Calculated properties

r²SCAN with HSE06 band edges gives a Ti2Ga/AlN(0001) Schottky contact (remark: this method failed its lab check) an n-SBH of 2.41 eV and a p-SBH of 3.20 eV.

r²SCAN+rVV10 with HSE06 band edges predicts that a F-43m GaP(110)/Pm-3m SrZrO3(100) junction has a valence band step from the substrate to the film of 1.76 eV and a conduction band step from the substrate to the film of -0.88 eV.

r²SCAN+rVV10 with HSE06 band edges gives P-4m2 Si3Ge(110) [diamond structure (100)] on P42/nmc ZrO2(001) a valence band step from the substrate to the film of 4.44 eV and a conduction band step from the substrate to the film of -0.43 eV. Experiment gives the interface of Si0.75Ge0.25 with ZrO2 a valence band offset of 3.13 eV (in size, XPS) and a conduction band offset of 1.76 eV (in size, XPS).

HSE06+SOC gives the CdTe0.1875Se0.8125/MgTe0.6875S0.3125 heterojunction, pseudomorphic on CdTe0.1875Se0.8125(001) a conduction band step from the first layer to the second layer of 1.392 eV, a valence band step from the second layer to the first layer of 0.125 eV, a calculated E_g(first layer) of 1.222 eV and a calculated E_g(second layer) of 2.739 eV.

r²SCAN with HSE06 band edges predicts that a WP2/3C-SiC(110) Schottky contact (remark: this method failed its lab check) has an n-SBH of 0.28 eV and a p-SBH of 1.94 eV.

r²SCAN+rVV10 predicts that F-43m TbNiSb(110) covered by I41/amd Sn(100) (remark: this method failed a lab check: work of separation) has a work of interfacial separation of 1.38 J/m2.

r²SCAN with HSE06 band edges predicts that an Er5Si3/Si(001) Schottky contact, with interfacial N (remark: this method failed its lab check; 4f levels left out) has an n-SBH of 0.27 eV and a p-SBH of 0.85 eV.

r²SCAN+rVV10 predicts that Pnnm CuSe2(010) on Cmcm Gd3NbO7(010) (remark: this method failed a lab check: work of separation) has a work of interfacial separation of 0.57 J/m2.

r²SCAN with HSE06 band edges gives a Ta2AlC/4H-SiC(0001) Schottky contact (remark: this method failed its lab check) an n-SBH of 0.28 eV and a p-SBH of 2.86 eV.

r²SCAN with HSE06 band edges gives crystalline W deposited on ZrO2, with 4.5 interfacial O atoms per nm² (remark: a learned potential made the glass; doubtful) a p-SBH of 3.574 eV.

HSE06 predicts that gallium impurity on the Si site at a graded Si(110)/SiO2 interface (incorporated dose: 1.59x10^14 at/cm2) (remark: energies inside the insulator are largely the cost of charging the slab; an idealized interface; this method failed its lab check) has a relative energy E_rel on an interior Si lattice site (main interface site taken as zero) of 0.15 eV and an energy for Si-site substitution in the second atomic layer of Si with respect to the main interfacial site of 0.00 eV.

r²SCAN+rVV10 with HSE06 band edges predicts that I4/mmm NbGa3(001)/P4mm PbTiO3(210) (remark: this method failed a lab check: a barrier's change between two metals on one substrate) has an n-SBH of 0.58 eV and a p-SBH of 2.27 eV.

r²SCAN with HSE06 band edges predicts that V2Ga5 on InGaAs2(001) (remark: this method failed its lab check) has an n-SBH of -0.03 eV and a p-SBH of 0.54 eV.

r²SCAN+rVV10 with HSE06 band edges predicts that a Pm-3m SrTiO3(110)/F-43m YNiSb(110) junction has a valence band step from the substrate to the film of -3.16 eV and a conduction band step from the substrate to the film of -0.23 eV.

r²SCAN+rVV10 gives I4/mmm Na2HgO2(001) covered by P21/c HfO2(11-1) a work of interfacial separation of 0.78 J/m2, a shortest nearest-neighbor distance across the interface of 2.12 Å and an interface dipole potential of 2.19 eV.

r2SCAN gives oxygen interstitial at the TiSi(010)/Si(110) interface (incorporated dose: 0.8x10^14 at/cm2) (remark: a nearly equal site gives another shift; the contact is strongly strained; an idealized interface; this method failed its lab check) an interfacial segregation energy (Si bulk reference) of -0.41 eV and a segregation energy E_seg from the TiSi interior of -1.72 eV.

HSE06+SOC gives Al0.4375Ga0.5625Sb/AlAs0.0625Sb0.9375 on GaSb(001) a conduction band step from the first layer to the second layer of 0.087 eV, a valence band step from the second layer to the first layer of 0.295 eV, a calculated E_g(first layer) of 1.120 eV and a calculated E_g(second layer) of 1.502 eV.

r²SCAN+rVV10 predicts that a F-43m GaSb(100)/P-4m2 InGaAs2(001) [zincblende (100)] junction, fit 4 (remark: not checked against measurements) has a valence band step from the substrate to the film of 0.48 eV and a conduction band step from the substrate to the film of 0.54 eV.

r²SCAN+rVV10 with HSE06 band edges gives Fd-3m PrMg2(100)/Cmcm BaCu4S3(021) (remark: this method failed a lab check: a barrier's change between two metals on one substrate; 4f levels left out) an n-SBH of 0.00 eV and a p-SBH of 0.86 eV.

r²SCAN+rVV10 with HSE06 band edges gives Im-3m Ta(110)/P-43m Cu3VSe4(110) (remark: this method failed a lab check: a barrier's change between two metals on one substrate) an n-SBH of 0.35 eV and a p-SBH of 1.35 eV.

r²SCAN+rVV10 predicts that F-43m ZnTe(110) covered by P21/c La2SiO5(010) has a work of interfacial separation of 0.64 J/m2, a shortest nearest-neighbor distance across the interface of 1.89 Å and an interface dipole potential of -0.31 eV.

r²SCAN+rVV10 with HSE06 band edges predicts that a Re(0001)/polar orthorhombic hafnia-type HfO2(110) stack has an n-SBH of 2.30 eV.

r2SCAN predicts that a Ti3Ga/4H-SiC(0001) Schottky contact has an interfacial energy of 0.33 J/m2.

r²SCAN with HSE06 band edges predicts that a Pt3Pb/GaN(10-10) Schottky contact (remark: this method failed its lab check) has an n-SBH of 1.43 eV and a p-SBH of 1.72 eV.

r²SCAN with HSE06 band edges gives a PdIn/O-terminated diamond(001) Schottky contact (remark: this method failed its lab check) an n-SBH of 3.26 eV and a p-SBH of 2.04 eV.

r²SCAN+rVV10 predicts that the AuIn2(111)/1L GaTe junction has a work of adhesion W_adh for rigid separation of 0.345 J/m2, an interlayer distance of 3.031 Å, a work function Φ of the contact of 4.223 eV and a vacuum level with the sheet relative to that without it of -0.132 eV.

r²SCAN with hybrid band edges predicts that In0.9Er0.1O1.5/1L WS2 (remark: a learned potential made the glass; this method failed its lab check; 4f levels left out) has an electron injection barrier of -0.679 eV and a hole injection barrier of 1.299 eV.

r²SCAN with hybrid band edges predicts that AlN0.27O1.09/SiGe (remark: a learned potential made the glass; this method failed its lab check) has an electron injection barrier of 2.068 eV and a hole injection barrier of 2.974 eV.

r²SCAN with HSE06 band edges gives a Cu/β-Ga2O3(010) Schottky contact (remark: this method failed its lab check) an n-SBH of 1.31 eV and a p-SBH of 2.87 eV. Experimentally, Cu on Ga2O3 (β) has a Schottky barrier for electrons of 1.32 eV (film, 1.6e+18 carriers per cm³, n-type, sputtered contact on PLD epilayer, ideality factor 1.03, I-V).

r²SCAN+rVV10 predicts that P42/mnm CoF2(110) covered by Fm-3m Ni(111) has a shortest nearest-neighbor distance across the interface of 1.94 Å and an interface dipole potential of -0.74 eV.

r²SCAN+rVV10 with HSE06 band edges gives Pnma TiSi(210)/Pnma Ca2Sn(100) (remark: this method failed a lab check: a barrier's change between two metals on one substrate) an n-SBH of 0.43 eV and a p-SBH of -0.05 eV.

r²SCAN+rVV10 with dielectric-dependent hybrid r²SCAN band edges gives F-43m InP(110) on P-4m2 InGaAs2(100) [zincblende (110)], fit 3 (remark: this method missed its lab check) a valence band step from the substrate to the film of -0.53 eV and a conduction band step from the substrate to the film of 0.42 eV.